We ran rev-vdW-DF2 on adsorbed H atom on Br-precovered Mo(110), Br precoverage 3.6 × 10¹⁴ cm⁻² (slab area 1.12 × 10⁻¹⁴ cm² per cell) and found that its net Bader charge of the adsorbate is -0.45 e, its work-function difference between the surface with and without the adsorbate is 0.01 eV and its highest harmonic vibrational frequency of the adsorbate is 1180 cm⁻¹.

When CH2CCHC adsorbed on the Ru(10-15) surface is calculated with rev-vdW-DF2, the net Bader charge of the adsorbate is -0.89 e, the adsorption-induced work function change at a coverage of one adsorbate per 1.35 nm² is -0.11 eV and the highest harmonic vibrational frequency of the adsorbate is 3104 cm⁻¹.